compound & case & theory & remark & result \\
\hline
Al(CH$_{3}$)$_{3}$I(a) → Al(CH$_{3}$)$_{3}$(a) + I(a) on the Al-terminated (110) face of Al$_{3}$Ta & - & rev-vdW-DF2 & this method puts whole depositions too far uphill & Δ$_{r}$E for separately adsorbed species -0.51 eV \\
4H-SiC(0001), with one OH on each top Si atom & reaction O-H* + MoO2Cl2 → O-MoO2Cl* + HCl, 0.98 nm² cell & rev-vdW-DF2//r²SCAN+rVV10 & not checked against measurements; on the hexagonally stacked one of this polytype's two terraces & ΔE$_{r}$ for forming the adsorbed products from the non-interacting reactants -0.45 eV; net reaction energy with reactants and products at infinite separation -0.15 eV; by-product desorption energy 0.29 eV \\
bare NiSi(010), in the setting Pnma, whose b is the shortest axis & surface Ni atom (bonded to 5 Si, and to Se of the adsorbate; level with the adsorbate-free surface's top heavy atom) beside reacted H2Se (split into Se (on Ni and Si) and 2 × H (on Si)), coverage 0.89 per nm² & PBEsol ΔSCF on r²SCAN+rVV10 geometries & its lab check passed, but had no case like this; the thin slab distorts; the surface is metastable, as it has a lower form; other products may be lower & Ni 2p3/2 chemical shift referenced to the substrate's own Ni 2p3/2 line -0.65 eV \\
the reaction Mo(acac)3* + O* → Mo(acac)2* + CH3C(O)2CHC(CH3)O* on Mo(110) & acac: acetylacetonate & harmonic transition-state theory on optB88-vdW//rev-vdW-DF2 & the same calculation in rev-vdW-DF2 missed its lab check on barriers; a much lower path may exist; only an estimate, as no saddle converged & common logarithm of the rate constant of the forward reaction in s⁻¹ per site, at 200 °C and unit coverages -7.2; common logarithm of the rate constant of the forward reaction in s⁻¹ per site, at 300 °C and unit coverages -3.6; common logarithm of the rate constant of the forward reaction in s⁻¹ per site, at 400 °C and unit coverages -1.1; log10 of the site-normalized backward rate constant in s⁻¹ at unit coverages, 300 °C 0.4 \\
a-InGaZnO$_{4}$ at a low density of 5.24 g/cm³ & O atom (bonded to 3 In; 3.35 Å from the defect) at interstitial H (charge +1; as a hydroxyl; nearest metals In at 2.6 Å, In at 2.6 Å, In at 2.9 Å, Ga at 3.1 Å and In at 3.1 Å) & r²SCAN & such values missed their lab check; a learned potential made the glass & nuclear quadrupole coupling constant C_Q of ¹⁷O 5.78 MHz; electric field gradient asymmetry parameter 0.45 \\
anatase TiO2 with 5 Hf for Ti in 8 formula units & one quasi-random cell, stress-free, space group P2, the ideal anatase cell's axes a ≤ b & r²SCAN+rVV10 & not checked against measurements & lattice parameter a 3.904 angstrom; lattice constant b 3.904 angstrom; lattice constant c 10.183 angstrom; formula-unit volume 38.79 Å3; largest absolute difference between a cell angle and 90° 0.2 deg \\
rutile TiO2 with 1 Si for Ti in 16 formula units & stress-free, space group Fmm2, the ideal rutile cell's axes a ≤ b & GGA-PBEsol & not checked against measurements; functionals disagree on whether it's polar; the cell is polar, so this may be a frozen ferroelectric's response; undoped rutile TiO2 comes out much too soft; includes local shifts around the defects & P$_{ion}$ (formal charges) 2.5 μC/cm² \\
a-InZnO (In:Zn = 5:1) & Zn atom (bonded to 4 O; 2.68 Å from the defect) at an O vacancy (charge +2; the missing O was bonded to 1 In and 2 Zn; nearest metals In at 2.4 Å, Zn at 2.4 Å, Zn at 2.7 Å, In at 3.6 Å and In at 3.7 Å) & HSE06 on r²SCAN geometries & such values missed their lab check; a learned potential made the glass & ⁶⁷Zn quadrupole coupling C_Q (eQV_zz/h) -24.6 MHz \\
reaction Ti(CH3NCH2)(N(CH3)2)3* → Ti(N(CH3)2)3* + CH3NCH2* on Al-terminated γ-TiAl(110) & - & RPBE//rev-vdW-DF2 & may include the slab's own magnetism; a lower path, on which other bonds change too, may exist & activation energy (E$_{a}$) relative to the adsorbed reactant state 0.39 eV \\
initially bare NiAl(110), after adsorbing 1.1 H per nm² & 0.92 nm² cell & r²SCAN+rVV10 & - & mean Bader charge (added H bonded to 1 Al and 2 Ni) -0.44 e; mean H-Ni bond length (added H bonded to 1 Al and 2 Ni) 1.673 Å; mean H-Al bond length (added H bonded to 1 Al and 2 Ni) 2.037 Å \\
low quartz (silicon dioxide) & defect pair of an interstitial Na atom and C replacing O ($\mathrm{Na_{i}}$–$\mathrm{C_{O}}$), charge -1, C1 symmetry, atom: the defect's C, with 3 Si as neighbours & r²SCAN & - & highest local vibrational mode (LVM) frequency with only this atom allowed to move 1045 cm^-1; Einstein wavenumber along the intermediate principal axis (all other atoms fixed) 966 cm^-1; ν̃_E (softest axis, all other atoms fixed) 396 cm^-1 \\
2×1-reconstructed Si(001), otherwise H-terminated & reaction SiH2CH3* + H* → SiH2* + CH4(g) (elimination from an adsorbed fragment; the group's CH3 leaves with the other site's H) at the two atoms of one dimer (Si-SiH2CH3 and Si-H), slab model with a 2.36 nm² lateral cell & ωB97M-V//r²SCAN+rVV10 with a CCSD(T) cluster correction & not checked against measurements; may be too high, as the path was followed without spin & activation energy E$_{a}$ 3.10 eV \\
Si$_{22}$C$_{22}$O$_{33}$H$_{66}$ model of organosilicate glass (SiCOH) with a methyl-to-silicon ratio of 1 & reaction Si-CH3 + NH3 → Si-NH2 + CH4 of one molecule with one Si-CH3 bond, at the bond with the most stable TS found & PBE0-D3(BJ) on r²SCAN+rVV10 geometries & barely checked against measurements; the glass is a bond-switching model; probably about 0.2 eV too low, to judge by coupled cluster on molecules; the molecule may have easier ways to react & energy barrier relative to the most stable pre-reaction complex at the bond 1.99 eV \\
W(CH$_{3}$)$_{6}$/SiH$_{3}$Cl thermal ALD of WSi$_{2}$ (W(CH$_{3}$)$_{6}$ dosed first) on Si-terminated t-WSi$_{2}$(112) (t = tetragonal) & doses: 10 Pa for 2 s then 100 Pa for 10 s, with 5 s purges & a mean-field microkinetic model on optB88-vdW//rev-vdW-DF2 (worse than guessing on published processes) & this model missed its lab check; growth from the precursor alone may be false; the model has no sink for the precursor's carbon, so any that stays limits growth; some by-products' volatility is assumed; saturation is unsure, as dense layers rebuild the surface; no growth of WSi2, with solid SiC favoured; that may be false, as this functional puts deposition too far uphill & net Si GPC at 100 °C 0.00 atoms/nm²; net W GPC at 100 °C 0.00 atoms/nm² \\
P-4m2 phase of Si$_{3}$Ge in which gallium substitutes for 4.17% of the silicon atoms (1.5×10²¹ dopants per cm³) & ordered alloy, periodic array of neutral dopants, site beside 2 Si and 2 Ge, at the undoped r2SCAN lattice, site symmetry mm2, no spin-orbit coupling & HSE06 on r²SCAN geometries & this method missed its lab check; another form is close in energy, and other methods may prefer it & Drude effective mass for an equal density of holes in the rigid bands of the undoped host 0.375 m0; unscreened plasma energy of the undoped host in the rigid-band approximation at the same hole concentration 2.36 eV \\
formation of the GeH$_{3}$⁻ fragment ion from gas-phase Ta(GeH$_{3}$)Cl$_{4}$⁻ by neutral loss of TaCl$_{4}$ & - & ωB97M-V//ωB97X-D3(BJ) & not checked against measurements & reaction energy for dissociation at 0 K 2.61 eV \\